DFT-PBEsol predicts that Hf2Mo (Cmcm) (on the lattice of Ta2Mo) has a density of states within about 0.2 eV of the Fermi energy of 1.208 states/eV per atom.
hybrid DFT (HSE06) gives Ga2AlN2As (No. 44) a density of states within about 0.2 eV of the Fermi energy of 0.013 states/eV per atom.
DFT-PBEsol gives ZnCoB (P4/nmm) a density of states within about 0.2 eV of the Fermi energy of 0.239 states/eV per atom, a Voigt–Reuss–Hill shear modulus of 91.75 GPa, a VRH Young's modulus of 236.9 GPa, an elastic stiffness constant C11 of 295.4 GPa, an elastic stiffness constant C12 of 122.3 GPa and an elastic stiffness constant C13 of 136.3 GPa.
DFT-PBEsol gives hcp Au (P63/mmc) (-1% uniaxial strain along [11-20]) a density of states within about 0.2 eV of the Fermi energy of 0.297 states/eV per atom and a Fermi-surface average of v_F of 12.93 10⁵ m/s.
DFT (r2SCAN) gives PbWF6 (Fm-3m) (on the lattice of CaWF6) (remark: doubtful: the average over energy may be far from the value at the Fermi level itself, and can even change the other way) a density of states within about 0.2 eV of the Fermi energy of 1.920 states/eV per atom.
DFT (LDA) gives WTi2Si6 (No. 21) a density of states within about 0.2 eV of the Fermi energy of 0.282 states/eV per atom.
DFT (r2SCAN) predicts that NbWB2 (No. 38) has a density of states within about 0.2 eV of the Fermi energy of 0.353 states/eV per atom, a Fermi-surface average of v_F of 6.151 10⁵ m/s, a direction-averaged ω_p of 6.218 eV and a bulk resistivity × MFP, directional mean of 9.178 10⁻¹⁶ Ω m².
LAK gives Hf3Si2 (No. 127) (-2% biaxial strain in the (110) plane) a density of states within about 0.2 eV of the Fermi energy of 0.586 states/eV per atom.
DFT-PBEsol predicts that TiIr7 (No. 225) (-1% biaxial strain in the (001) plane) has a density of states within about 0.2 eV of the Fermi energy of 0.603 states/eV per atom, an E_strain of 5.871 meV per atom and a direction-averaged in-plane stress σ_ip (positive for tension) of -6.798 GPa.
DFT-PBEsol predicts that CaLa (No. 164) has a density of states within about 0.2 eV of the Fermi energy of 1.571 states/eV per atom, a Fermi-surface average of v_F of 2.190 10⁵ m/s, a direction-averaged ω_p of 2.799 eV, an unscreened plasma energy in the basal plane of 2.720 eV, a ħω_p,c of 2.949 eV and a bulk resistivity × MFP, directional mean of 19.19 10⁻¹⁶ Ω m².
DFT (r2SCAN) gives Ti2PdAl3 (No. 166) (on the lattice of Zr2PdAl3) a density of states within about 0.2 eV of the Fermi energy of 0.497 states/eV per atom, a spin polarisation of the electronic states near the Fermi level of -13.37 % and a maximum spin magnetic moment on a single atom of 1.106 μB.
revTPSS predicts that CdAuSn (No. 216) has a density of states within about 0.2 eV of the Fermi energy of 0.307 states/eV per atom and a Fermi-surface average of v_F of 11.16 10⁵ m/s.
TM gives Hf5Ag (No. 123) a density of states within about 0.2 eV of the Fermi energy of 1.032 states/eV per atom.
DFT (r2SCAN) predicts that W2VSi2Ge (No. 65) (on the lattice of Ti2VSi2Ge) has a density of states within about 0.2 eV of the Fermi energy of 0.619 states/eV per atom, a direction-averaged ω_p of 6.614 eV and a bulk resistivity × MFP, directional mean of 7.434 10⁻¹⁶ Ω m².
DFT (r2SCAN) gives Co2MnNiB2 (No. 42) (+1.5% shear strain between [001] and [100]) a density of states within about 0.2 eV of the Fermi energy of 0.293 states/eV per atom, a spin polarisation of the electronic states near the Fermi level of -26.25 %, a maximum spin magnetic moment on a single atom of 3.178 μB, an E_strain of 0.869 meV per atom and a shear stress component of 2.056 GPa.
r2SCAN+SOC gives MgGa2Al2 (No. 139) a density of states within about 0.2 eV of the Fermi energy of 0.265 states/eV per atom.